β-Si3N4 (P63/m), niobium on the silicon site, in its lowest form at each charge / DD-r²SCAN (remark: not checked against measurements) / charge-state transition level (−/0) referenced to the VBM 4.44 eV / pressure coefficient of ε(0/-1) − E_V 9 meV/GPa / d(E_C − E_T)/dp, 0/-1 level 5 meV/GPa
4H-SiC (P63mc), silver on the silicon site, on the 2b site with 4 C neighbours at a mean 1.89 Å / hybrid DFT (HSE06) (remark: less sure for a partly filled d or f shell; the host's gap may be too narrow) / charge-state transition level (3−/2−) referenced to the VBM 2.48 eV / charge-state transition level (3−/2−) under the CBM 0.66 eV